Calculated properties

MgTi3Co4 (R-3m), Pd substituting for Co (next to 6 Co, 1 Mg and 7 Ti), 1 in 16
functional: GGA-PBEsol
ΔE_sub: 0.0 eV

intermetallic CoGa4Al (I4/mcm, no. 140), Sn at the Al position (Sn(Al)), site fraction 1/4
functional: r²SCAN+SOC
remark: doubtful: it includes the strain energy of another functional's geometry
ΔE_sub: 1.0 eV

intermetallic La2Ag3InAl4 (P-4m2, no. 115), Au at the Ag position (Au(Ag)) (5-fold site), site fraction 1/12
functional: HSE
ΔE_sub: -1.2 eV

TaPd2 (Immm), Sb substituting for Pd, 1 in 18
functional: r²SCAN
ΔE_sub: 0.8 eV

Ca3BPO3 (P63/mmc, no. 194), Al at the B position (Al(B)), site fraction 1/6
functional: r²SCAN
ΔE_sub: 1.6 eV

Y2LuScO6 (yttrium lutetium scandium oxide) (P-6m2, no. 187), S at the O position (S(O)) (next to 3 Lu), site fraction 1/18
functional: r²SCAN
remark: doubtful
ΔE_sub: 4.5 eV

Ir3Rh2 (I4/mmm), Cu substituting for Rh, 1 in 10
functional: MACE-MPA-0 (machine-learned potential)
ΔE_sub: 0.5 eV

Rb2HgSnTe4 (rubidium mercury tin telluride) (I-42m, no. 121), Sr at the Rb position (Sr(Rb)), site fraction 1/8
functional: GGA-PBEsol
remark: doubtful
ΔE_sub: -1.1 eV

spinel Ge3N4, Ta at the Ge position (Ta(Ge)) (4-fold site), site fraction 1/12
functional: r²SCAN+D3(BJ)-ATM
ΔE_sub: -0.6 eV

intermetallic PdNiGa (P4/nmm, no. 129), Fe at the Pd position (Fe(Pd)), site fraction 1/8
functional: r²SCAN
remark: doubtful
ΔE_sub: 1.2 eV

chalcopyrite MgSiAs2 (I-42d), Y substituting for Mg, 1 in 16
functional: r²SCAN+D3(BJ)
remark: doubtful: it includes the strain energy of another functional's geometry
ΔE_sub: 0.5 eV

W3MoGe2Si6 (C2/m), As substituting for Si (next to 3 Mo, 5 Si and 2 W), 1 in 18
functional: AM05
remark: doubtful: it includes the strain energy of another functional's geometry
ΔE_sub: 1.1 eV